DFT results

When the ligand transfer F* + BCl3 → Cl* + BFCl2, which hands Cl to a top Zr atom (originally bonded to 5 F and 3 O; already with 2 Cl in place of as many F) on fluorinated monoclinic ZrO2(-111), with 18.0 F per nm² (1.33 nm² cell) is calculated with r2SCAN+rVV10 (remark: the starting surface has a lower form; the surface is metastable, as it has a lower form), the Cl-Zr distance at the transition state (a bond that the reaction forms) is 2.66 Å, the B-F distance at the transition state (a bond that the reaction forms) is 1.48 Å, the B-Cl distance at the transition state (a bond that the reaction breaks) is 1.99 Å and the lower bound on the transition state's imaginary frequency is 53 cm-1.